{"formula": "a free-standing (011) film of 8 cation layers cut from polar orthorhombic (Pca21) ZrO2", "case": "polar axis c, with 3 H2O taken up on each face per 38 Å² cell", "xc": "r2SCAN+rVV10", "remark": "not checked against measurements", "average Bader charge on the cations of cation plane 7, counting from the surface with positive polarization charge [e]": 2.68, "average Bader charge on the cations of cation plane 8, counting from the surface with positive polarization charge [e]": 2.70}
{"formula": "substrate-free Hf0.5Zr0.5O2 film with a thickness of 16 cation layers, cut parallel to the (101) plane of the polar Pca21 crystal", "case": "clean slab, c as the polar axis, Hf layers alternating with Zr layers", "xc": "r2SCAN+rVV10", "remark": "not checked against measurements; it may have no barrier to the lower form; only metastable", "average Bader charge on the cations of cation plane 7, counting from the surface with positive polarization charge [e]": 2.67, "average Bader charge on the cations of cation plane 8, counting from the surface with positive polarization charge [e]": 2.67, "average Bader charge on the cations of cation plane 9, counting from the surface with positive polarization charge [e]": 2.67, "average Bader charge on the cations of cation plane 10, counting from the surface with positive polarization charge [e]": 2.67, "average Bader charge on the cations of cation plane 11, counting from the surface with positive polarization charge [e]": 2.67, "average Bader charge on the cations of cation plane 12, counting from the surface with positive polarization charge [e]": 2.67}